formula	symmetry	case	functional	remark	result
SnSiO4	F-43m	at 2 GPa	PBE+D3	doubtful	hole effective mass (harmonic mean over directions) 2.123 m₀
PbSiCl6	P312	shear strain of +2.25% between the [11-20] and [0001] directions	PBEsol+D3	doubtful	hole effective mass (harmonic mean over directions) 2.181 m₀
WMoSe2Te2	Imm2	+3% uniaxial strain along [001], other dimensions held	PBE+D3(BJ)	-	hole effective mass (harmonic mean over directions) 1.136 m₀; E_strained − E_unstrained 8.963 meV/atom; uniaxial stress σ (positive in tension) 4.301 GPa
CsLiZnF4	P4/mmm	under 6 GPa	PBE	-	hole effective mass (harmonic mean over directions) 1.454 m₀